- triclinic Ni(NO3)2 (P-1): r2SCAN+U+rVV10 maximum magnetic moment on an individual atom 1.71 μ_B, saturation magnetization 0.00 T, energy gain of the FM state over the most stable alternative spin configuration -3 meV per magnetic atom
- cubic SrAl2O4 (Fd-3m): r²SCAN modulus of rigidity 33 GPa, modulus of elasticity in tension 94 GPa
- trigonal K2BeSiH6 (P3m1): GW (G0W0 from r2SCAN) theoretical band-gap energy 5.8 eV
- tetragonal Ag2BeSnTe4 (I-42m): HSE06 theoretical band-gap energy 0.3 eV
- Ba10(AsO4)6(O2) (P-3): r²SCAN D_calc 5.05 g/cm3, E_compound − E_competing phases 19 meV atom⁻¹, cohesive energy 5.13 eV/atom
- tetragonal TbNiB (P4/nmm), (001) facet: r²SCAN surface energy γ 0.8 J/m²
- triclinic Na8Al6HSi6O26F (P1): r²SCAN magnetic moment 0.0 μ_B/atom
- trigonal LuAg4Sc3S8 (P3m1): r²SCAN cell volume per atom 21 Å³ per atom
- tetragonal CdBeTe2 (I-42d): G0W0 with spin-orbit coupling theoretical band-gap energy 2.8 eV
- Mg4Al11O20 (R-3m): r²SCAN bulk modulus 199 GPa
- orthorhombic Rb3CoSe3 (Cmce), (101) facet: r2SCAN+rVV10 surface energy γ 0.3 J/m²
- Y3AsS3 (Pm-3m): r²SCAN cell volume per atom 25 Å³ per atom
- Bi2Te (P-3m1): r2SCAN+rVV10 cell volume per atom 35 Å³ per atom
- trigonal CaBe2Al2N4 (P-3m1): r²SCAN D_calc 3.20 g/cm3, cohesive energy 5.31 eV/atom
- K2ZnMo2O8 (P-3m1): r²SCAN D_calc 3.37 g/cm3, E_compound − E_competing phases 80 meV atom⁻¹, cohesive energy 4.94 eV/atom
- rhombohedral Zr6Cu3P8 (R-3m): r²SCAN formation enthalpy -1.1 eV/atom